Computed values

hydroxylated (101) face of α-cristobalite SiO₂ with 4.9 OH nm⁻² present as single silanols, band of the antisymmetric deformation of CH3 bonded to C (8 modes per cell) at the reacting site after the step O-SiMe3* + [AlMe2(OiPr)]2 → O-Al2Me3(OiPr)2* + SiMe4 (earlier: SiMe3(NMe2) binds at O-H and loses NMe2 as HNMe2), in-plane cell area of 1.6 nm² by r2SCAN+rVV10 (remark: not checked against measurements; the product may have lower forms) -> per-cell infrared absorption intensity for light polarized normal to the surface 12 km/mol